DFT results

Within r2SCAN+rVV10, Pd(AsF6)Br (P1) is found to have an electron mass within layers of 0.18 m_e, an electron density of states mass of 3.0 m_e, an effective density of conduction states at 300 K of 1.3e+20 per cm³, a distance to the next conduction band of 2.97 eV, a hole mass of 2.8 m_e and a hole mass within layers of 1.9 m_e. Within r2SCAN+rVV10, RbTaOI4 (C2) is found to have an electron mass within layers of 1.2 m_e, an electron density of states mass of 2.5 m_e, an effective density of conduction states at 300 K of 9.6e+19 per cm³, a distance to the next conduction band of 0.74 eV, a hole mass of 0.95 m_e and a hole mass within layers of 0.68 m_e. C10H16Ag2Br4N4 (P21/c) was studied in r2SCAN+rVV10, where its electron mass within layers equals 4.4 m_e, its electron density of states mass equals 7.3 m_e, its effective density of conduction states at 300 K equals 4.9e+20 per cm³, its distance to the next conduction band equals 0.00 eV, its hole mass equals 1.6 m_e and its hole mass within layers equals 1.1 m_e. Within r2SCAN+U+rVV10, CrHBr4 (C2/c) is found to have an electron mass within layers of 2.3 m_e, an electron density of states mass of 4.0 m_e, an effective density of conduction states at 300 K of 2e+20 per cm³, a distance to the next conduction band of its spin of 0.00 eV, a distance to the conduction bottom of the other spin of 1.30 eV and a hole mass of 4.4 m_e. CrV2S6 (P2/c) was studied in r2SCAN+rVV10, where its electron mass within layers equals 1.3 m_e, its electron density of states mass equals 2.6 m_e, its effective density of conduction states at 300 K equals 1.1e+20 per cm³, its distance to the next conduction band of its spin equals 0.00 eV, its hole mass equals 1.4 m_e and its hole mass within layers equals 1.0 m_e. Within r2SCAN+rVV10, LaI3 (Cmcm) is found to have an electron mass within layers of 1.4 m_e, an electron density of states mass of 1.4 m_e, an effective density of conduction states at 300 K of 4.3e+19 per cm³, a distance to the next conduction band of 0.17 eV, a hole mass of 0.69 m_e and a hole mass within layers of 0.53 m_e. Within r2SCAN+rVV10, AgN2Br (Amm2) is found to have an electron mass within layers of 0.28 m_e, an electron density of states mass of 0.69 m_e, an effective density of conduction states at 300 K of 1.5e+19 per cm³, a distance to the next conduction band of 1.13 eV, a hole mass of 0.73 m_e and a hole mass within layers of 0.49 m_e. HgTaI6 (C2/m) was studied in r2SCAN+rVV10, where its electron mass within layers equals 0.23 m_e, its electron density of states mass equals 2.8 m_e, its effective density of conduction states at 300 K equals 1.2e+20 per cm³, its distance to the next conduction band of its spin equals 0.33 eV, its hole mass equals 0.34 m_e and its hole mass within layers equals 0.23 m_e.